Q: What does r²SCAN give for Ta2Si in I4/mcm (+1.5% biaxial strain in the (001) plane)?
A: The strain perpendicular to the (001) plane is -1.076 %.